| Compound | Case | Theory | Remark | Result |
|---|---|---|---|---|
| surface reaction Ir(cyclo[C(CH$_{2}$)CHCHCHCH])_ads → Ir_ads + cyclo[C(CH$_{2}$)CHCHCHCH]_ads on Ir(111) | - | r2SCAN+rVV10//rev-vdW-DF2 | this method puts whole depositions too far uphill | reaction energy at infinite separation of the adsorbed species 0.05 eV |
| reaction cyclo[CH(SiI2)CHCHCHCH]* → cyclo[CH(SiI)CHCHCHCH]* + I* on Si-terminated hexagonal MoSi2(10-11) | - | r2SCAN+rVV10//rev-vdW-DF2 | not checked against measurements; the surface itself rearranges | reaction energy at infinite separation of the adsorbed species -1.14 eV |
| amorphous SiBCN (hydrogen content 8 at.%, cell composition Si$_{28}$B$_{24}$N$_{54}$C$_{8}$H$_{10}$) | reaction Si-C + HBr → Si-Br + H-C of one molecule with one Si-C bond, at one 1.89 Å bond picked for a low transition state and as typical, with the attacked Si bonded to 2 N and 2 C, and the leaving C to 1 B and 3 Si at angles of 81°, 103° and 115° to the bond | r2SCAN on r2SCAN+rVV10 geometries | the same calculation in r2SCAN+rVV10 missed its lab check on reaction energies; the glass is a bond-switching model; other bonds change too; this glass's gap and easiest reactions may be those of defects; the molecule splits at another bond first | product-state energy with the free molecule plus empty glass as the zero of energy (negative = more stable) 0.31 eV |
| otherwise clean Si(001)-2×1 | reaction SiH3* → SiH2* + H* (decomposition of an adsorbed fragment; the group's H moves to a surface Si atom that is three or more bonds from its site, and its Si atom bonds to a surface Si atom that is two bonds from its site) at the two atoms of one dimer (Si-SiH3 and Si-H), 2.36 nm² cell | rev-vdW-DF2//r2SCAN+rVV10 | not checked against measurements; a bare dimer is flat rather than buckled in some state | reaction energy (ΔE$_{rxn}$) -0.35 eV; ΔE$_{r}$ (product at best site found) -0.76 eV |